With r²SCAN, we obtain for Ga as a dilute alloying solute in C40 niobium digermanide (remark: it replaces Ge; with a chemical potential of -0.07 eV for the replaced atom) a heat of solution from its element of -0.26 eV.
With r²SCAN, we obtain for Rh as a dilute alloying solute in ZrCuGe₂ in #129 (remark: it replaces Cu; with a chemical potential of -0.12 eV for the replaced atom) a heat of solution from its element of -0.48 eV.
Calculations on a dilute Te solute in AlB2-type ScB2 in P6/mmm with r²SCAN (remark: it replaces B; with a chemical potential of -1.35 eV for the replaced atom) yield a heat of solution from its element of 3.53 eV.
With r²SCAN, we obtain for a dilute Ga solute in Ta3Ge in I-4 (remark: it replaces Ge; with a chemical potential of -1.24 eV for the replaced atom) a heat of solution from its element of -0.76 eV.